Calculated properties

a LuAg$_3$Sb$_2$S$_6$(11$\bar{2}$3) slab in R$\bar{3}$ was studied in r2SCAN+rVV10, where its γ$_{surf}$ equals 0.44 J m-2. The (001) surface of ZrSb3 in P21/m was studied in r2SCAN+D4, where its γ$_{surf}$ equals 0.21 J m-2. The (0001) surface of 2H-WS2 in P63/mmc was studied in the study of adsorption in HSE06 (starting from r2SCAN+rVV10's structures), where its E$_{ads}$ of CO (HSE06) equals 0.04 eV. Bi14SnTcAs8S12 in P3m1 was studied in r2SCAN+rVV10, where its exfoliation energy normalised by in-plane area equals 18.5 meV/Å^2. CsAgHfSe3 in P21/m was studied in r2SCAN+rVV10, where its computed minimum direct band gap equals 0.98 eV. Within r2SCAN+rVV10, Si2OCl6 in C2/c is found to have a self-trapping energy for holes of 0.56 eV and a separation between the STH level and the top of the valence band of 1.71 eV. Within a fit to the RPA's screening (on r2SCAN's bands), InSe$_2$ in C2/m is found to have an inverse screening length of 1.20 Å⁻¹. Within r2SCAN+rVV10, the V$_{Te}^{×}$ defect in BaLa$_2$Te$_4$ in I$\bar{4}$2d (Te-rich) is found to have a formation energy of 3.78 eV. a Zn$_2$SiO$_4$(110) slab in I$\bar{4}$2d was studied in r2SCAN meta-GGA (remark: about 1.9 eV less on a face of like energy), where its semilocal IP equals 8.68 eV and its semi-local DFT electron affinity (EA) equals 5.28 eV. Within r2SCAN+U, Li$_4$Fe$_3$CrO$_8$ in Pmma is found to have a site magnetic moment (max.) of 4.00 μ_B, a magnetic polarization J of 0.97 T and an energy of the lowest non-ferromagnetic order relative to the ferromagnetic state of -25 meV per magnetic atom. Within RPA, on RPBE's structures, a LiZr$_2$O$_2$N(0001) slab in P$\bar{3}$m1 (sites: 1) is found to have an adsorption energy ΔE$_{ads}$ of H at the random-phase approximation (RPA) level of 0.13 eV. Within r2SCAN meta-GGA, Ca3Sc4O9 in C2/m is found to have a B$_0$ of 153 GPa.